Compound & Space group & Case & Functional & Result & expt. \\
\hline
rock-salt mercury oxide & - & - & DFT-PBEsol & D$_{calc}$ 12.75 g/cc; mean nearest-neighbour (NN) spacing 2.416 Å; unit-cell parameter a 4.833 Å; average distance from Hg to its 6 nearest neighbors 2.416 Å & HgO (Pnma): density = 11.14 g/cm³ (298 K) \\
Zn$_2$PBr & P3m1 & - & PBE+D3(BJ) & D$_{calc}$ 4.294 g/cc; mean nearest-neighbour (NN) spacing 2.365 Å; unit-cell parameter a 3.981 Å; c 6.807 Å; average distance from Br to its 3 nearest neighbors 2.646 Å & - \\
Pb4SSe3 & Pmm2 & - & rev-vdW-DF2 & D$_{calc}$ 7.949 g/cc; mean nearest-neighbour (NN) spacing 3.023 Å; unit-cell parameter a 4.323 Å; b lattice parameter 12.26 Å; c 4.326 Å; average distance from Pb to its 3 nearest neighbors 3.033 Å & - \\
Li$_4$TeSeO$_6$ & P1 & 2 + 2 superlattice & DFT (LDA) & D$_{calc}$ 4.048 g/cc; mean nearest-neighbour (NN) spacing 1.845 Å; unit-cell parameter a 5.272 Å; b lattice parameter 5.273 Å; c 11.20 Å; average distance from Te to its 3 nearest neighbors 1.892 Å & - \\